Computed values

- a-InGaZnO (In:Ga:Zn = 3:1:1), O atom (bonded to 3 In and 1 Zn; 2.88 Å from the defect) at an O vacancy holding one H (charge -1; as H on metal; the missing O was bonded to 3 In and 1 Ga; nearest metals Ga at 1.6 Å, In at 1.8 Å, In at 2.3 Å, In at 2.7 Å and In at 3.4 Å): r2SCAN (remark: such values missed their lab check; a learned potential made the glass; metals trap two of the electrons, and in HSE06 such forms are almost never as stable as charge +1) C_Q(¹⁷O) 2.76 MHz, EFG asymmetry parameter η 0.77
- B-Nb2O5 (C2/c, #15), fluorine interstitial: HSE06 (remark: a lower state may be missing; a further charge may be stable; this method missed its lab check) lowest charge state that is stable -1 e
- a-InGaZnO (In:Ga:Zn = 3:1:2), O atom (bonded to 3 In and 1 Zn; 3.85 Å from the defect) at an O vacancy holding one H (charge -1; as H on metal; the missing O was bonded to 3 In and 1 Ga; nearest metals In at 2.0 Å, Ga at 2.1 Å, In at 2.2 Å, In at 2.2 Å and Zn at 3.3 Å): r2SCAN (remark: such values missed their lab check; a learned potential made the glass; it may ionize in a larger cell; metals trap two of the electrons, and in HSE06 such forms are almost never as stable as charge +1) C_Q(¹⁷O) 3.45 MHz, EFG asymmetry parameter η 0.80
- gas-phase oxidative addition of Si2H6 to Ir(Me-amd)(CO)2, giving Ir(Me-amd)(SiH3)2(CO)2, Me-amd: N,N'-dimethylacetamidinate: ωB97M-V//ωB97X-D3(BJ) (remark: this method missed its lab check on activation energies) activation enthalpy at 298 K relative to the separated reactants on the singlet surface 37.5 kJ/mol
- Zr (P6_3/mmc, #194), one boron atom captured by a single vacancy, vacancies in thermal equilibrium, B2H6 and H2 partial pressures of 1 bar each, neglecting compound formation: r²SCAN+rVV10 on rescaled r²SCAN geometries (remark: not checked against measurements; a site further from the vacancy may bind it more; beyond the dilute limit, so only a formal value) log₁₀ c_eq (dissolved B atoms per host atom, T = 800 °C) -1.6
- O vacancy near the Al2O3/As-terminated In0.5Ga0.5As(001) interface, 1.8 Å into the amorphous Al2O3 from interface 1, the upper As-terminated (001) face of In0.5Ga0.5As against Al2O3, total charge 0, reaction: the O vacancy + H2 → 2 H on its cations: r²SCAN+rVV10 (remark: one path at one site in one model; not checked against measurements) forward activation energy 0.14 eV, back-reaction barrier, E_b,rev 1.87 eV, E_FS − E_IS -1.74 eV
- rhombohedral Sb2Te3 (R-3m, #166), substitutional cadmium on the antimony site, growth conditions chosen to minimise the dopant's formation energy, chemical potentials of -1.03 eV (Cd) and -0.33 eV (Sb) referenced to the elements: r²SCAN+rVV10 with HSE06 band edges (remark: an unsure finite-size correction; not checked against measurements) formation energy at the VBM for charge state -1 0.16 eV, formation energy with the Fermi level at midgap -0.06 eV
- Zn substituting for Cu at the Σ5 (310)[001] symmetric tilt grain boundary in fcc Cu, one Zn atom per 0.20 nm² of boundary, pulled along its normal at 0 K with the lateral lattice held, 40-site bicrystal 3.6 Å across at its narrowest with boundaries 12 Å apart, strain counted from the clean bicrystal's length, tension positive: PBEsol normal traction at 0% strain -0.6 GPa, normal traction at 3% strain 4.8 GPa, normal traction at 6% strain 9.2 GPa, normal traction at 9% strain 12.9 GPa, normal traction at 12% strain 15.9 GPa, normal traction at 15% strain 17.6 GPa